Calculated properties

A sheet of Hf2S3Se was studied in r2SCAN meta-GGA, where its a equals 7.336 angstrom and its distance between the outermost atomic planes equals 3.229 angstrom.
A substitutional cadmium impurity at the copper site (Cd_Cu) in copper cobalt germanium sulfide in I-42m (1 in 8) was studied in r2SCAN meta-GGA (remark: not the ground state), where its a equals 5.297 angstrom, its lattice constant c equals 10.59 angstrom, its mean dopant-site bond length (CN = 4) equals 2.490 angstrom and its ΔV/V (per-atom volumes) equals 2.363 %.
Within r2SCAN meta-GGA, a substitutional cadmium impurity at the mercury site (Cd_Hg) in Hg2NiTeO6 in R-3 (1 in 8) (remark: not the ground state) is found to have an a of 5.486 angstrom, a lattice constant c of 13.58 angstrom, a mean dopant-site bond length (CN = 3) of 2.207 angstrom and a ΔV/V (per-atom volumes) of -0.385 %.
hafnium zirconium tantalum nitride (HfZr2TaN4) in P-6m2 was studied in r2SCAN meta-GGA, where its a equals 3.111 angstrom and its lattice constant c equals 11.00 angstrom.